Simulation summary

Calculations on an O atom (of a hydroxyl; neighbours Zn at 2.01 Å (which has 4 O), Zn at 2.06 Å (4 O), In at 2.34 Å (6 O); H at 0.968 Å; 0.97 Å from the defect) at interstitial H (charge -1; as a hydroxyl; nearest metals Zn at 2.6 Å, Zn at 2.7 Å, Zn at 2.8 Å, In at 2.9 Å and In at 3.3 Å) in a-InGaZnO4 model prepared by cooling at 270 K/ps with LAK on r²SCAN geometries (remark: such values missed their lab check; a learned potential made the glass; metals trap two of the electrons, and in HSE06 such forms are almost never as stable as charge +1; includes a lasting rearrangement of the glass) yield a C_Q (e²qQ/h) of ¹⁷O of -6.84 MHz and a quadrupole asymmetry parameter η of 0.44.